Q: What does a learned potential, Reuss's bound at 300 K, on a structure that the potential relaxed and DFT didn't give for antiperovskite La<sub>3</sub>AlN?
A: The Reuss bulk modulus at 300 K by a learned potential is 74.1 GPa.